Computed values

[ωB97M-V//r2SCAN+rVV10] methylated a-SiO2 slab modeling SiOCH, bearing 2.8 Si-CH3 groups and 1.4 OH groups per nm², inhibitor layer of octylphosphonic acid (bound by OctPO3H2 + OH* → PC8H18O3* + H2O), 1.45 nm² of surface per supercell (remark: r2SCAN+rVV10 missed its lab check on layers' densities and losses; another form might fill its gaps; one patch of a glass that a learned potential made; the slab may have a lower form): saturation uptake per unit area, until sites run out or further molecules gain over 0.7 eV less than the first = 0.7 molecules per nm²